Calculated properties

Task: estimate the RPBE result for Fe_Co at the prismatic ⟨a⟩ edge dislocation in hexagonal Co [P63/mmc] (dislocation with 1/3⟨11-20⟩ Burgers vector on the (1-100) slip plane, line sense along [0001], supercell length 8.2 Å per defect along the line).
Answer: d_NN(Fe) in the bulk 2.52 Å, Lowdin charge of Fe, bulk 0.27 e and m_Hirshfeld(Fe) in the bulk 2.57 μ_B

Q: What does r2SCAN-D4//ωB97X-D3(BJ) give for the gas-phase ion-pair formation e⁻ + SeMe2 → SeMe⁻ + CH3⁺ + e⁻ (remark: not checked against measurements)?
A: The 0 K thermochemical threshold energy is 10.93 eV.